Task: estimate the r²SCAN-L result for Pt_S (site 2 of 3) in Cu2C3S3 [P-1] (substitution level 1/12).
Answer: density of states within about 0.4 eV of the Fermi energy 0.258 states/eV per atom

Q: What does hybrid DFT (HSE06) give for V_Ba^× in RuY3Ba [P63/mmc] (30-atom simulation cell)?
A: The density of states within about 0.4 eV of the Fermi energy is 0.818 states/eV per atom.

Task: estimate the DFT (PBEsol) result for Ag2Cu2O3 [Fddd].
Answer: density of states within about 0.4 eV of the Fermi energy 0.421 states/eV per atom, spin polarisation of the electronic states near the Fermi level 7.24 % and max. atomic spin moment m_s 0.156 μB

Q: What does mBEEF give for Ti6As2O [C2/m]?
A: The density of states within about 0.4 eV of the Fermi energy is 0.676 states/eV per atom.

Task: estimate the hybrid DFT (HSE06) result for Sn_Pt^× (site 2 of 4) in SnPt9Zr2 [P4/mmm] (24-atom simulation cell).
Answer: density of states within about 0.4 eV of the Fermi energy 0.391 states/eV per atom

Task: estimate the DFT (PBEsol) result for Ge_Ni in L12 Ni3Mn [Pm-3m] (substitution level 1/24).
Answer: density of states within about 0.4 eV of the Fermi energy 1.002 states/eV per atom, spin polarisation of the electronic states near the Fermi level 21.88 % and max. atomic spin moment m_s 3.114 μB

Task: estimate the DFT (r2SCAN) result for Pt3Ca2Sb [R-3m].
Answer: density of states within about 0.4 eV of the Fermi energy 0.415 states/eV per atom

Task: estimate the MS-B86bl result for Na_Mo (site 1 of 2) in molybdenum mononitride [P63/mmc] (6.25% Na doping).
Answer: density of states within about 0.4 eV of the Fermi energy 0.357 states/eV per atom

Q: What does DFT (r2SCAN) give for Rh_Sn^× (4-fold site) in Sn2Rh2Sr [P4/nmm] (30-atom simulation cell)?
A: The density of states within about 0.4 eV of the Fermi energy is 0.561 states/eV per atom.

Q: What does hybrid DFT (HSE06) give for V_Ti^× (site 1 of 3) in titanium(III) sulfide [P-31c] (40-atom simulation cell)?
A: The density of states within about 0.4 eV of the Fermi energy is 0.337 states/eV per atom.

Q: What does hybrid DFT (HSE06) give for Cd substituting for Al (next to 5 Al, 8 Cu and 1 Zr) in ZrCu7Al5 [Cm] (1 in 10)?
A: The density of states within about 0.4 eV of the Fermi energy is 0.245 states/eV per atom.

Task: estimate the DFT (PBEsol) result for Re_Cu in Heusler AlCu2Ti (substitution level 1/16).
Answer: density of states within about 0.4 eV of the Fermi energy 0.434 states/eV per atom